crystal  case  functional  remark  ground-state Bader charge of Ru [e]  Bader charge of Ru with the core hole (hole charge included) [e]
pristine ruthenium (0001) substrate  surface Ru atom (bonded to H and 9 Ru; level with the adsorbate-free surface's top heavy atom; one of 2 alike) beside the adsorbed product of the step OMe* → H2C=O* + H* (earlier: OMe is adsorbed alone), at a coverage of 0.99/nm²  r2SCAN on r2SCAN+rVV10 geometries  the product may have lower forms  0.02  -0.27
bare RuAl(110)  surface Ru atom (bonded to H, 6 Al and 4 Ru, and to C and B of the adsorbate; 0.1 Å above the adsorbate-free surface's top heavy atom; one of 2 alike) beside intact adsorbed BMe3, coverage 1.00 per nm²  r2SCAN on r2SCAN+rVV10 geometries  -  -1.56  -1.42